DFT results

the gas-phase ligand exchange WBr5 + SiH(CH3)3 → WHBr4 + SiBr(CH3)3 by ωB97M-V//ωB97X-D3(BJ) (remark: not checked against measurements; strong spin-orbit coupling is left out) => activation enthalpy at 298 K relative to the separated reactants on the doublet surface 12.0 kJ/mol
w-AlN, Au_Al center, charge -1, spin 1/2, about C3v symmetry, nucleus: Al with 4 N at 1.84 to 1.91 Å, 3.09 Å from the atom with the most spin, mean of 3 alike by hybrid DFT (HSE06) (remark: the isotropic part lacks core polarization) => ²⁷Al isotropic hyperfine coupling constant 2.35 MHz, ²⁷Al anisotropic hyperfine constant b (A∥ = a + 2b) 0.79 MHz
otherwise hydrogen-covered silicon (110) face, band of the bend of SiH bonded to three Si (4 modes per cell) at the reacting site after the step Ga(CH3)3(g) → Ga(CH3)2* + CH3* (at two bonded surface atoms (bare Si and bare Si)), supercell cross-section 1.3 nm² by r²SCAN+rVV10 (remark: not checked against measurements; the product may have lower forms) => infrared intensity per cell for polarization perpendicular to the surface 3.3 km/mol
NH2(ad) on an Ir(211) slab preloaded with 1.6 C5H4Et groups per nm², cell cross-section 1.82 nm^2 by rev-vdW-DF2 (remark: this method missed its lab check on clean surfaces) => ΔE_form (ref. NH3(g) and H2(g)) -1.11 eV
bare anatase TiO2(101), C atom (bonded to H, N and C; one of 2 alike) of intact adsorbed pyrrole, coverage 0.86 per nm² by PBEsol ΔSCF on r²SCAN+rVV10 geometries (remark: not checked against measurements) => core-level C 1s binding-energy shift (relative to C bonded to H, N and C in gaseous pyrrole) -0.46 eV
bare Ta(110) surface, O atom (in CO; bonded to C, and to 3 Ta of the surface) of reacted CO2 (split into CO (on Ta) and O (on Ta)), coverage = 0.81/nm2 by RPBE ΔSCF on r²SCAN+rVV10 geometries (remark: not checked against measurements; other products may be lower) => O 1s binding energy shift relative to O bonded to C in gas-phase CO2 (work function of the adsorbate-free surface added) -4.25 eV
the reaction Rh(EtCp)(cod)* → Rh(EtCp)* + cod* on Rh(211), cod: 1,5-cyclooctadiene by RPBE//rev-vdW-DF2 (remark: this method puts whole depositions too far uphill; an adsorbate's ring lies on the surface, and has nearly left its metal) => reaction energy for separately adsorbed reactants and products -2.25 eV
amorphous In-Ga-Zn oxide (In:Ga:Zn = 2:3:1), Ga atom (neighbours O at 1.85, 1.86 and 1.87 Å; H at 1.62 Å; nearest metal Ga at 3.05 Å; 1.62 Å from the defect) at an O vacancy holding one H (charge +1; as H on metal; the missing O was bonded to 2 In and 2 Ga; nearest metals Ga at 1.9 Å, Ga at 2.2 Å, In at 2.4 Å, In at 2.4 Å and Zn at 3.5 Å) by HSE06 ΔSCF on r²SCAN geometries (remark: not checked against measurements; a learned potential made the glass; without the cell's charged background, about 0.2 eV higher per unit of positive charge) => EB(Ga 2p) − ⟨EB(Ga 2p, defect-free film)⟩ 0.68 eV
reaction of HF2⁻ with the SiGe oxide model cluster Ge(OH)3-OSiH3 in water that breaks the Ge–O bond, with 4 extra explicit water molecules and 1 M etchant, via an associative route by ωB97M-V/SMD//B3LYP-D4 (remark: this method missed its lab check) => gas-phase electronic contribution to the activation free energy at 25 °C -67.2 kJ/mol, continuum solvation contribution to ΔG‡ at 25 °C 33.1 kJ/mol, zero-point correction to the Gibbs free energy barrier at 25 °C 11.9 kJ/mol, finite-temperature enthalpy correction to the Gibbs free energy barrier (without ZPVE) at 25 °C -1.7 kJ/mol, −TΔS‡ at 25 °C 59.9 kJ/mol
amorphous In-Ga-Zn oxide (In:Ga:Zn = 3:1:1), In atom (bonded to 6 O; 3.50 Å from the defect) at an O vacancy (charge 0; the missing O was bonded to 1 In and 2 Ga; nearest metals In at 1.4 Å, Ga at 1.8 Å, Ga at 2.3 Å, In at 3.5 Å and In at 3.5 Å) by DFT (r2SCAN) (remark: such values missed their lab check, which had only other elements; a learned potential made the glass; it may ionize in a larger cell) => QCC C_Q for In-115 -242 MHz, electric-field-gradient (EFG) asymmetry η 0.88
uncharged 180° domain wall in an SnS-type monolayer of Pb2STe (Pb and S above, Pb and Te below), initial guess with the wall lying between two rows, two walls every 6 cells by r²SCAN+rVV10 (remark: not checked against measurements; the wall may be at a saddle, and functionals differ widely) => domain-wall energy per unit length (negative when stripes are favoured) 19.47 meV/Å, ratio of the peak polar displacement between domain walls to that of the monodomain layer 0.98
wurtzite GaN (P63mc), Si_Ga-V_Ga associate, charge 0, C1 symmetry, local vibrational mode: the highest of 7, mainly a stretch of N-Si by RPBE at r²SCAN's lattice (remark: the ground state's spin is unsure) => mode frequency (harmonic) 914 cm-1
gas-phase dissociative ionization e⁻ + YH(NEtMe)2 → Y(NEtMe)2 + H⁺ + 2 e⁻ by PBE0-D3(BJ)//ωB97X-D3(BJ) (remark: not checked against measurements) => thermodynamic threshold energy at 0 K 16.56 eV
the reaction Al(CH3CH(CH2)CH3)(acac)* → Al(acac)* + CH3CH(CH2)CH3* on Al-terminated NiAl(100), acac: acetylacetonate by optB88-vdW//rev-vdW-DF2 (remark: the same calculation in rev-vdW-DF2 missed its lab check) => forward activation barrier from the adsorbed reactant 1.49 eV
clean copper (110) surface, ordered monolayer of the carboxylic acid C11H5F17O2 (R-COOH → RCOO* + ½ H2, R = 1H,1H,2H,2H-perfluorodecyl), coverage 2.79 molecules nm⁻², 1 per surface cell by rev-vdW-DF2 (remark: not checked against measurements) => Φ_bare 4.73 eV
solid Mg(C14H29N2Si)2 (C14H29N2Si has SMILES C[Si](C)(CN1CCCCC1)[N-]C1CCCCC1), molecular solid crystallizing in P2/c, primitive cell containing 4 formula units by PBE0-D4//rev-vdW-DF2 (remark: the same calculation in rev-vdW-DF2 missed its lab check on differences between like compounds) => sublimation energy excluding zero-point and thermal contributions 143.3 kJ/mol, heat of sublimation at 298 K (approximated as static energy − 2RT) 138.3 kJ/mol, dispersion component (D4) of the static energy of sublimation 170.5 kJ/mol